compound & symmetry & functional & formation energy referenced to the Pnma phases of SbSeI and SbSI [meV per atom] \\
\hline
Sb4Se3SI4 & Pm & PET-OMat-S+D3(BJ) (machine-learned potential) & 2.073 \\